compound & space group & system & method & cohesive energy [eV per atom] & measured \\
\hline
FeSiO$_3$ (iron(II) metasilicate) & Pbca & - & r2SCAN+rVV10 & 6.01 & - \\
1T-titanium(IV) selenide & - & - & r²SCAN & 4.54 & cohesive energy = 4.49 eV per atom (heats of formation) \\
V$_2$C (vanadium hemicarbide) & Pbcn & - & r2SCAN+rVV10 & 6.44 & - \\
CsCl-type thallium monobromide & Pm-3m & - & r²SCAN & 2.68 & cohesive energy = 111.5 kcal/mol (experimental atomization energy per formula unit) \\
BaV$_2$O$_5$(SeO$_3$) & Pnma & - & r²SCAN & 5.38 & - \\
scacchite (manganous chloride) & - & - & r²SCAN & 3.55 & cohesive energy = 240.4 kcal/mol, or 3.475 eV per atom \\
WCl$_6$ (tungsten(VI) chloride) & R-3 & - & r2SCAN+rVV10 & 3.44 & - \\
Ag$_3$VO$_4$ (silver orthovanadate) & C2/c & - & r²SCAN & 4.33 & - \\
fluorite calcium difluoride & - & - & r2SCAN+rVV10 & 5.62 & cohesive energy = 1548 kJ/mol (enthalpy of atomization) \\
TaFe$_2$ & P6$_3$/mmc & geometry optimized with r2SCAN & RPA & 5.66 & - \\
L12 TaRh$_3$ & - & - & r²SCAN & 6.72 & - \\
otavite (cadmium(II) carbonate) & - & geometry optimized with r2SCAN & diffusion Monte Carlo & 4.87 & - \\